First-principles data

| Formula | Space group | Theory | Result |
|---|---|---|---|
| Al$_{9}$Co$_{2}$La | P6/mmm, no. 191 | DFT (r2SCAN) | interband contribution to ε$_{2}$ at 3 eV 20; interband contribution to ε$_{2}$ at 5 eV 8.1 |
| VTa$_{2}$F$_{12}$ | P$\bar{1}$, no. 2 | r2SCAN+U+rVV10 | electron band mass 17.00 mₑ |
| Al$_{4}$AgLa$_{2}$Si$_{3}$ | P$\bar{4}$m2, no. 115 | DFT (r2SCAN) | V$_{zz}$ at the La nucleus -3.65 ×10²¹ V/m²; EFG asymmetry (La) 0.23; La quadrupolar coupling magnitude 18.2 MHz; highest zero-field quadrupole resonance frequency of the La nuclei 3.88 MHz; V$_{zz}$ at the Ag nucleus -8.91 ×10²¹ V/m²; EFG asymmetry (Ag) 0.00 |
| NpMnPb$_{2}$S$_{5}$ | Cmc2$_{1}$, no. 36 | DFT (r2SCAN) | volume per atom 24.8 Å³/atom |
| K$_{2}$NaV$_{5}$O$_{14}$·5H$_{2}$O | P$\bar{1}$, no. 2 | DFT (r2SCAN) | mean net atomic charge of K from Bader analysis 0.90 e; mean net atomic charge of Na from Bader analysis 0.90 e; mean net atomic charge of V from Bader analysis 2.30 e; mean net atomic charge of O from Bader analysis -1.07 e; mean net atomic charge of H from Bader analysis 0.62 e |
| SnCrRb$_{2}$Br$_{6}$ | I4/mmm, no. 139 | r2SCAN+U+rVV10 | enthalpy of formation -1.31 eV/atom |
| NbKOBr$_{2}$Cl$_{2}$ | C2, no. 5 | r2SCAN+rVV10 | energy above the convex hull 1 meV/atom; E$_{coh}$ 4.21 eV/atom; D$_{calc}$ 3.52 g/cc |
| TiV2MoO6 | R3 | hybrid DFT (HSE06) | calculated smallest valence-to-conduction band separation at the same k-point 1.86 eV |